Crystal	Symmetry	Case	Functional	Remark	Result
ZrGeO4	I41/a	Ga substituting for Zr, 1 in 8	HSE06	doubtful: a hybrid seldom loses a moment, so this one has probably kept a false state from its start	theoretical widest gap near the Fermi level 5.238 eV; theoretical gap between filled and empty levels 0.000 eV; net spin moment of the cell 0.000 μB; largest spin moment on one atom 0.000 μB
CsCuSe	Cmcm, no. 63	neutral Cs self-interstitial, periodic cell with 36 atoms	r2SCAN	doubtful	net spin moment of the cell 0.250 μB; largest spin moment on one atom 0.007 μB
In3SbSe2	I4/mmm	neutral Sb-on-In antisite (next to 1 Sb and 5 Se), 30-atom cell, from the pure elements	MACE-MPA-0 (machine-learned potential)	-	formation energy 0.6 eV
La2Au4Ga3Sb	P-4m2, no. 115	neutral La vacancy, periodic cell with 30 atoms	HSE06	-	density of states within about 0.4 eV of the Fermi level 0.418 states/eV per atom
ZrP2O6F2	P-3m1	-	rev-vdW-DF2	-	theoretical smallest direct gap 4.194 eV
L12 TaRh3	-	substitutional Na on the Ta site, site fraction 1/8	PBEsol	-	substitution energy 4.0 eV
TaAlCo4	F-43m, no. 216	-	vdW-DF3-opt1	-	theoretical band gap 0.0 eV
ZnIr2Sn2	P-3m1	(11-20) surface, 8.7 Å film	PET-MAD-S 1.6 (machine-learned potential)	-	surface energy 1.3 J/m²
ReCr5	P-1, no. 2	-	PET-OMat-S (machine-learned potential)	-	shear modulus (Hill average) 119.9 GPa; Young's modulus (Hill average) 307.5 GPa; Poisson's ratio (Hill average) 0.283; longitudinal speed of sound in a polycrystal 6.259 km/s; transverse speed of sound in a polycrystal 3.445 km/s; elastic Debye temperature 496.2 K
Cu2ZrF8	I422, no. 97	(101)-oriented surface, 4.7 Å thick film	HISS	-	theoretical band gap 5.9 eV
Zr5Ge3	P63/mcm	Ta substituting for Zr (15-fold site), 1 in 20	BEEF-vdW	doubtful: it includes the strain energy of another functional's geometry	substitution energy 1.3 eV
Sn2ZnO3	Pmmn	neutral O vacancy (next to 3 Sn and 1 Zn), 24-atom cell, from the pure elements	rVV10	-	formation energy 3.5 eV
ZrPtGa	P-62m	-	r2SCAN	-	density of states within about 0.4 eV of the Fermi level 0.319 states/eV per atom
CaRhP	P213, no. 198	(001)-oriented surface, 6.1 Å thick film	r2SCAN	-	density of states within about 0.2 eV of the Fermi level 0.587 states/eV per atom
BaPt2InSn	P21/m, no. 11	(010)-oriented surface, 7.0 Å thick film	r2SCAN+SOC	-	work function 3.5 eV
ZrMoGe	Pnma, no. 62	(100)-oriented surface, 14.0 Å thick film	r2SCAN+rVV10	-	surface energy 3.1 J/m²